Computed values

* LaPtGa5 (P4/mmm): DFT-LDA (remark: doubtful) mean density of states in a window of roughly ±0.2 eV centred on E_F 0.441 states/eV per atom